[optB88-vdW] ordered Al0.25In0.25Ga0.5Sb (space group P-42m) (remark: doubtful: it includes the strain energy of another functional's geometry): energy relative to the composition-weighted average of Al3InSb4 and InGa3Sb4 in their P-43m forms = 2.942 meV per atom